We ran PBEsol at r2SCAN's lattice on O on N's site next to Zr on Al's site in wurtzite AlN (space group P63mc) (charge -1, Cs symmetry) and found that its mean separation of the defect's oxygen atom from 2 neighbouring aluminum atoms is 1.785 angstrom.